trigonal MgZn2S3 (space group P31m), bromine atom occupying a sulfur lattice site (next to 4 Zn), 1 out of 18 | DFT (r2SCAN) | unit cell dimension a: 6.779 Å | c-axis lattice parameter: 6.345 Å | average distance from the impurity site to the 4 nearest atoms: 2.675 Å | change in average atomic volume: 2.385 %
orthorhombic Sr2ZnSb2 (space group Ibam), tellurium atom occupying an antimony lattice site, 1 out of 12 | DFT (r2SCAN) | unit cell dimension a: 6.897 Å | length of lattice vector b: 13.62 Å | c-axis lattice parameter: 6.810 Å | average distance from the impurity site to the 2 nearest atoms: 2.951 Å | change in average atomic volume: 0.049 %
rhombohedral LiLuS2 (space group R-3m), phosphorus atom occupying a sulfur lattice site, 1 out of 14 | DFT (r2SCAN) | unit cell dimension a: 3.841 Å | c-axis lattice parameter: 18.28 Å | average distance from the impurity site to the 6 nearest atoms: 2.733 Å | change in average atomic volume: 0.368 %
tetragonal BaZrO3 (space group I4/mcm), sodium atom occupying a zirconium lattice site, 1 out of 8 | DFT (r2SCAN) | unit cell dimension a: 5.960 Å | c-axis lattice parameter: 8.465 Å | average distance from the impurity site to the 6 nearest atoms: 2.226 Å | change in average atomic volume: 1.141 %
hexagonal Y2PtSi3 (space group P6/mmm), zinc atom occupying a silicon lattice site, 1 out of 12 | DFT (r2SCAN) | unit cell dimension a: 8.148 Å | c-axis lattice parameter: 4.075 Å | average distance from the impurity site to the 3 nearest atoms: 2.365 Å | change in average atomic volume: 0.197 %
monoclinic In5S7 (space group C2/m) | DFT (r2SCAN) | unit cell dimension a: 12.73 Å | length of lattice vector b: 3.790 Å | c-axis lattice parameter: 11.47 Å | density: 4.838 g/cm^3 | nearest-neighbor distance averaged over all atoms: 2.590 Å | interaxial angle β in the conventional cell: 97.68 deg
tetragonal Ca2IrPd3Sn4 (space group P-4m2), magnesium atom occupying a calcium lattice site, 1 out of 8 | DFT (r2SCAN) | unit cell dimension a: 4.348 Å | c-axis lattice parameter: 11.47 Å | average distance from the impurity site to the 16 nearest atoms: 3.447 Å | change in average atomic volume: -0.833 %
trigonal In2AlP3 (space group P3m1), selenium atom occupying a phosphorus lattice site (site 2 of 6), 16.7% Se doping | DFT (r2SCAN) | unit cell dimension a: 4.072 Å | c-axis lattice parameter: 20.80 Å | average distance from the impurity site to the 4 nearest atoms: 2.693 Å | change in average atomic volume: 4.040 %